HSE06 gives Al1 As1 P1 Tl1 (R3m, rhombohedral) a calculated energy band gap of 0.7 eV.

SOGGA gives magnesium hexafluorogermanate (Fm-3m, cubic) a bulk modulus B0 of 85 GPa.